Calculated properties

binary-encounter-Bethe (BEB) theory on Hartree-Fock orbitals with an ωB97M-V threshold predicts that gaseous AsMe2(OSiMe3) (name: dimethyl(trimethylsiloxy)arsine) (remark: not checked against measurements) has an electron-impact ionization rate constant (Maxwellian EEDF, T$_{e}$ = 2 eV) of 5.4e-16 m³/s, an electron-impact ionization rate constant (Maxwellian EEDF, T$_{e}$ = 3 eV) of 4.2e-15 m³/s, an electron-impact ionization rate constant (Maxwellian EEDF, T$_{e}$ = 5 eV) of 2.8e-14 m³/s and an electron-impact ionization rate constant (Maxwellian EEDF, T$_{e}$ = 10 eV) of 1.5e-13 m³/s.